We ran GW (G0W0 from PBE) on SrHF (F-43m, No. 216) ((001) biaxial strain, ε = -1.5%) and found that its calculated Eg is 7.36 eV.
We ran rev-vdW-DF2 on As2FeAlO6 (Pmm2) and found that its calculated Eg is 0.17 eV.
As measured, unstrained BN (hexagonal, P63/mmc) has a band gap of 6.4 eV (approximate). When h-BN ((0001) biaxial strain, ε = -1%) is calculated with optB88-vdW, the calculated Eg is 3.67 eV.
We ran revTPSS on HfZr3O8 (Cmmm) and found that its calculated Eg is 3.44 eV.